vdW-DF-cx gives a (100) film of TiPt5 (about 10 Å thick, with Cu for the outermost Pt) a calculated band gap of 0.00 eV.